Calculated properties

| Crystal | System | Theory | Remark | Result |
|---|---|---|---|---|
| aqueous In-As scission with HF as the etching species (In(OH)2(H2O)-AsH2 cluster for InAs) | 1 further explicit water, [etchant] = 1 M, path with the metal binding the incoming group first | DLPNO-CCSD(T)/CBS//B3LYP-D4 plus ωB97M-V/SMD solvation | this method missed its lab check; includes the metal's uptake of water; the metal may hold too few waters | Gibbs energy of the reactant complex relative to the separated reactants (25 °C) -6.3 kJ/mol; Gibbs energy of the first transition state relative to the separated reactants (In-F forms and H transfer, 25 °C) 24.7 kJ/mol; Gibbs energy of the first intermediate relative to the separated reactants (with the bond whole and a new group other than water on the metal, 25 °C) -25.5 kJ/mol; Gibbs energy of the second transition state relative to the separated reactants (3 H transfers, 25 °C) 83.7 kJ/mol; Gibbs energy of the second intermediate relative to the separated reactants (with the bond whole and a new group other than water on the metal, 25 °C) 32.3 kJ/mol; Gibbs energy of the third transition state relative to the separated reactants (In-As breaks, 25 °C) 26.6 kJ/mol |
| SiH2(OH)-H + HO2⁻ reaction (Si–H oxidation in water) | stepwise oxidation mechanism, 3 additional explicit waters, etchant concentration 1 mol/L | LC-ωPBE-D3(BJ)/SMD//B3LYP-D4 | this method missed its lab check | Gibbs energy of the reactant complex relative to the separated reactants (25 °C) -6.2 kJ/mol; Gibbs energy of the first transition state relative to the separated reactants (Si-O forms, 25 °C) 24.6 kJ/mol; Gibbs energy of the intermediate relative to the separated reactants (adduct, 25 °C) -4.1 kJ/mol; Gibbs energy of the second transition state relative to the separated reactants (H-O forms, Si-H breaks, O-O breaks and H transfer, 25 °C) 76.6 kJ/mol; Gibbs energy of the product complex relative to the separated reactants (25 °C) -443.0 kJ/mol |
| wet-etch step in which aqueous F⁻ breaks the Si-O bond of the SiO2 cluster model Si(OH)2F-OSiH3 | 4 additional explicit water molecules, 1 M etchant, associative mechanism | r2SCAN-D4/SMD//B3LYP-D4 | this method missed its lab check | Gibbs energy of the reactant complex relative to the separated reactants (25 °C) -10.0 kJ/mol; Gibbs energy of the first transition state relative to the separated reactants (Si-F forms, 25 °C) 10.1 kJ/mol; Gibbs energy of the intermediate relative to the separated reactants (adduct, 25 °C) -7.1 kJ/mol; Gibbs energy of the second transition state relative to the separated reactants (Si-O breaks, 25 °C) 44.6 kJ/mol; Gibbs energy of the product complex relative to the separated reactants (25 °C) 10.0 kJ/mol |
| Si nitride Si-N bond cleavage by HF2⁻ (SiF3-N(SiH3)2 cluster, aqueous phase) | 6 additional explicit water molecules, 1 M etchant, associative mechanism | ωB97M-V/SMD//B3LYP-D4 | this method missed its lab check | Gibbs energy of the reactant complex relative to the separated reactants (25 °C) 29.8 kJ/mol; Gibbs energy of the first intermediate relative to the separated reactants (adduct, 25 °C) -23.0 kJ/mol; Gibbs energy of the second transition state relative to the separated reactants (Si-F forms and H transfer, 25 °C) 7.0 kJ/mol; Gibbs energy of the second intermediate relative to the separated reactants (adduct, 25 °C) -27.0 kJ/mol; Gibbs energy of the third transition state relative to the separated reactants (2 H transfers, 25 °C) -10.4 kJ/mol; Gibbs energy of the third intermediate relative to the separated reactants (adduct, 25 °C) -68.0 kJ/mol |
| OH⁻ attack on a SiF3-OSi(OH)3 cluster representing SiO2 with Si–O bond rupture in aqueous medium | 1 further explicit water, etchant at 1 mol/L, associative path | PBE0-D3(BJ)/SMD//B3LYP-D4 | this method missed its lab check; with so few waters the separated reactants lie too high, so the etchant seems too reactive | Gibbs energy of the reactant complex relative to the separated reactants (25 °C) -43.2 kJ/mol; Gibbs energy of the first transition state relative to the separated reactants (Si-O forms and H transfer, 25 °C) -34.0 kJ/mol; Gibbs energy of the first intermediate relative to the separated reactants (adduct, 25 °C) -109.1 kJ/mol; Gibbs energy of the second transition state relative to the separated reactants (Si-O forms, 25 °C) -73.9 kJ/mol; Gibbs energy of the second intermediate relative to the separated reactants (adduct, 25 °C) -71.1 kJ/mol; Gibbs energy of the third transition state relative to the separated reactants (Si-O breaks and H transfer, 25 °C) -20.7 kJ/mol |
| NH2O⁻ attack on a Ge(SiH3)2(OH)-SiH3 cluster representing SiGe with Ge–Si bond rupture in aqueous medium | 3 additional explicit water molecules, 1 M etchant, associative mechanism | ωB97M-V/C-PCM//B3LYP-D4 | this method missed its lab check | Gibbs energy of the reactant complex relative to the separated reactants (25 °C) -4.3 kJ/mol; Gibbs energy of the first transition state relative to the separated reactants (Ge-O forms and H transfer, 25 °C) 15.0 kJ/mol; Gibbs energy of the first intermediate relative to the separated reactants (adduct, 25 °C) 10.4 kJ/mol; Gibbs energy of the second intermediate relative to the separated reactants (with the bond broken and a new group on the center, 25 °C) 62.7 kJ/mol; Gibbs energy of the third transition state relative to the separated reactants (H transfer, 25 °C) 76.6 kJ/mol; Gibbs energy of the product complex relative to the separated reactants (25 °C) -3.1 kJ/mol |
| splitting of the Si–Cl bond in Si(SiH3)3–Cl (a cluster mimicking Si after halogen-based etching) on reaction with HF under aqueous conditions | 4 additional explicit water molecules, 1 M etchant, associative mechanism | PBE0-D3(BJ)/SMD//B3LYP-D4 | this method missed its lab check | Gibbs energy of the reactant complex relative to the separated reactants (25 °C) 29.7 kJ/mol; Gibbs energy of the first transition state relative to the separated reactants (Si-F forms and H transfer, 25 °C) 37.4 kJ/mol; Gibbs energy of the intermediate relative to the separated reactants (adduct, 25 °C) 16.7 kJ/mol; Gibbs energy of the second transition state relative to the separated reactants (Si-Cl breaks, 25 °C) 46.8 kJ/mol; Gibbs energy of the product complex relative to the separated reactants (25 °C) -3.4 kJ/mol |